Calculated properties

At the r²SCAN level, Co3ZnSn2 (P6/mmm) shows a largest atomic moment of 1.61 μB, a magnetisation of 0.51 T, a size of the spin polarisation at Fermi level of 63 % and a lead of parallel spins over the best other order of 5 meV per magnetic atom.
According to r2SCAN+rVV10, GdBi$_{6}$InGe$_{4}$Te$_{15}$ (P3) (remark: the magnetic order is undecided) has a largest atomic moment of 7.05 μB, a magnetisation of 0.09 T and a lead of parallel spins over the best other order of 0.0 meV per magnetic atom.
At the r2SCAN+U level, Gd$_{7}$Cu$_{16}$TaO$_{32}$ (P2) (remark: the magnetic order is undecided) shows a largest atomic moment of 6.88 μB, a magnetisation of 0.44 T and a lead of parallel spins over the best other order of -2 meV per magnetic atom.
According to r2SCAN+U, Ni$_{18}$ThO$_{20}$ (P4/nmm) has a largest atomic moment of 1.66 μB, a magnetisation of 0.00 T and a lead of parallel spins over the best other order of -107 meV per magnetic atom.
At the r²SCAN level, SrMn3InAl7Te16 (P1) shows a largest atomic moment of 4.41 μB, a magnetisation of 0.00 T and a lead of parallel spins over the best other order of -5 meV per magnetic atom.
At the r2SCAN+U level, La16Ni7VO24F16 (P-1) (remark: the magnetic order is undecided) shows a largest atomic moment of 1.68 μB, a magnetisation of 0.07 T and a lead of parallel spins over the best other order of -45.5 meV per magnetic atom.
At the r²SCAN level, Gd8OsTa7O32 (C2) (remark: the magnetic order is undecided) shows a largest atomic moment of 6.87 μB, a magnetisation of 0.06 T and a lead of parallel spins over the best other order of -2 meV per magnetic atom.
At the r²SCAN level, Ca$_{4}$YSb$_{3}$ (P$\bar{3}$1m) shows a largest atomic moment of 0.10 μB, a magnetisation of 0.00 T, a size of the spin polarisation at Fermi level of 0.00 % and a lead of parallel spins over the best other order of -31 meV per magnetic atom.